Simulation summary

Task: estimate the r2SCAN+rVV10 result for copper(II) triflate(100) (space group P-1) (CS-terminated, with OF beneath).
Answer: local magnetic moment of the topmost Cu atoms 0.71 Bohr magnetons

Task: estimate the DFT (r2SCAN) result for Co$_{4}$Fe$_{3}$Ge(001) (space group P4/mmm) (terminated by a half-occupied layer of FeGe, with 2 Co beneath).
Answer: local magnetic moment of the topmost Fe atoms 3.13 Bohr magnetons and local magnetic moment of the topmost Co atoms 1.86 Bohr magnetons

Q: What does DFT (r2SCAN) give for double perovskite OsInSr$_{2}$O$_{6}$(010) (O-terminated, with O beneath)?
A: The local magnetic moment of the topmost Os atoms is 0.58 Bohr magnetons.

Task: estimate the r2SCAN+U result for V$_{4}$SrO$_{9}$(001) (space group P4/n) (Sr-terminated, with 4 O and 4 V beneath).
Answer: local magnetic moment of the topmost V atoms 0.71 Bohr magnetons

Q: What does DFT (r2SCAN) give for NiGdSb$_{2}$(101) (space group P4/nmm) (Sb-terminated, with NiSb beneath)?
A: The local magnetic moment of the topmost Gd atoms is 7.09 Bohr magnetons.

Task: estimate the r2SCAN+U result for K$_{2}$Ni(SO$_{4}$)$_{2}$·6H$_{2}$O(001) (space group P2$_{1}$/c) (H-terminated, with a half-occupied layer of H, OH, 2 O, KH and SO$_{2}$H beneath).
Answer: local magnetic moment of the topmost Ni atoms 1.73 Bohr magnetons

Task: estimate the DFT (r2SCAN) result for V$_{2}$P$_{5}$O$_{16}$(001) (space group P2/c) (O-terminated, with PO beneath).
Answer: local magnetic moment of the topmost V atoms 1.11 Bohr magnetons

Task: estimate the DFT (r2SCAN) result for GaFeLa$_{3}$S$_{7}$(10-10) (space group P6$_{3}$) (terminated by a half-occupied layer of Fe, with 2 S beneath).
Answer: local magnetic moment of the topmost Fe atoms 3.09 Bohr magnetons

Q: What does DFT (r2SCAN) give for the (1 0 1) facet of tetragonal EuPd₂Sb₂ (space group P4/nmm, no. 129) (terminated by half a layer of Eu, with PdSb beneath)?
A: The local magnetic moment of the topmost Eu atoms is 6.88 Bohr magnetons.

Q: What does r2SCAN+U give for the (001) surface of ZrVO4 (space group I41/a) (ending in 2 O over ZrV)?
A: The local magnetic moment of the topmost V atoms is 0.75 Bohr magnetons.

Q: What does r2SCAN+U give for chromium(II) orthosilicate(010) (space group Fddd) (CrO$_{2}$-terminated, with Si beneath)?
A: The local magnetic moment of the topmost Cr atoms is 2.88 Bohr magnetons.

Task: estimate the DFT (r2SCAN) result for RuBiSbO$_{6}$(10-10) (space group P-31c) (terminated by a half-occupied layer of Bi$_{2}$O$_{4}$, with RuSb beneath).
Answer: local magnetic moment of the topmost Ru atoms 0.38 Bohr magnetons

Task: estimate the DFT (r2SCAN) result for orthorhombic dicobalt silicide(001) (Co-terminated, with Si beneath).
Answer: local magnetic moment of the topmost Co atoms 1.60 Bohr magnetons

Q: What does DFT (r2SCAN) give for the (001) face of Egyptian blue (CaCuSi$_{4}$O$_{10}$) (terminated by a half-occupied layer of Ca, with CuO$_{4}$ beneath)?
A: The local magnetic moment of the topmost Cu atoms is 0.70 Bohr magnetons.

Q: What does DFT (r2SCAN) give for Fe$_{6}$Ge$_{5}$(021) (space group C2/m) (terminated by 3 Ge, with 2 Fe beneath)?
A: The local magnetic moment of the topmost Fe atoms is 2.79 Bohr magnetons.

Q: What does r2SCAN+U give for the (110) surface of NiCrO4 (space group Cmcm) (ending in O over Cr and 2 O)?
A: The local magnetic moment of the topmost Ni atoms is 1.63 Bohr magnetons.